| Formula | System | Functional | Remark | Result |
|---|---|---|---|---|
| SO₂(OH)⁺ → OH⁺ + SO₂ (gas phase) | - | ωB97M-V//ωB97X-D3(BJ) | not checked against measurements | 0 K dissociation energy 4.55 eV |
| gaseous ReS3⁺ | singlet, cation of: rhenium trisulfide | ωB97X-D3(BJ) | - | rhenium–sulfur distance (centre to ligand) 2.061 angstrom; bond angle ∠(S–Re–S) 108 ° |
| non-crystalline SiO₂ with 1 mol of OH per 6 mol of Si (simulation cell Si₃₆O₇₅H₆) | one triplet O2 molecule, at the critical doorway of a single cell, a ring made of 7 Si and 7 O, centred 2.12 Å from the nearest atom in the unperturbed glass structure, closest approach (O–H) of 2.20 Å | rev-vdW-DF2 on r2SCAN+rVV10 geometries | not checked against measurements; the glass is a bond-switching model; the search can miss sites where the gas takes an electron or reacts | ETS − E_gas for permeation (TS: highest point of the easiest path through the glass, gas: free-gas reference state) 1.12 eV; overall diffusion barrier along the optimal minimum-energy path (MEP) through the glass, referenced to the lowest-energy site 1.31 eV |
| amorphous MoO3 with 4.1 OH per nm² (a model of molybdenum's native oxide), carrying the product of O-H* + MoO2Cl2 → O-MoO2Cl* + HCl | reaction MoO2Cl* + H2 → MoHOCl(OH)*, 1.46 nm² cell | HSE06-D3(BJ)//r2SCAN+rVV10 | not checked against measurements; one patch of a glass that a learned potential made; the precursor's own reaction is doubtful | activation barrier relative to the adsorbed state 1.53 eV; ETS relative to the separated reactants 1.49 eV; reaction energy to the adsorbed products, relative to the separated reactants 0.10 eV |
| (CH₃)₂NNH₂* → CH₃N(CH₃)NH* + H* on the N-terminated ε-TaN(101̄1) surface | - | optB88-vdW//rev-vdW-DF2 | the same calculation in rev-vdW-DF2 missed its lab check | activation energy (Ea) relative to the adsorbed reactant state 0.44 eV; transition-state energy relative to the gas-phase reactant -1.70 eV |
| polar Pca2₁ phase of HfO₂ with 12.5 cat.% B and compensating vacancies on 3.12% of O sites | unstressed, disorder represented by a single Hf₂₈B₄O₆₂ quasirandom cell | PBEsol | not checked against measurements | arithmetic mean of the Voigt and Reuss bulk moduli 170 GPa; shear modulus G (VRH) 79 GPa |
| the reaction CH3CHNCH3* → CH3CNCH3* + H* on Si-terminated MnP-type RhSi(011) (axes b < a < c) | - | harmonic transition-state theory on rev-vdW-DF2 | this method missed its lab check on barriers | log₁₀ of the forward rate constant kf (s⁻¹) at 200 °C 5.6; log₁₀ of the forward rate constant kf (s⁻¹) at 300 °C 6.7; log₁₀ of the forward rate constant kf (s⁻¹) at 400 °C 7.5; log10 kb (s⁻¹ per site, unit coverages) at 300 °C 6.3; log10 of the reactive sticking probability at 300 °C 0.0 |
| gas-phase dissociative ionization e⁻ + SiH2(OMe)2 → SiH2(OMe)⁺ + OCH3 + 2 e⁻ | - | CCSD(T)//ωB97X-D3(BJ) | not checked against measurements | thermodynamic energy threshold E_thr at 0 K 12.08 eV |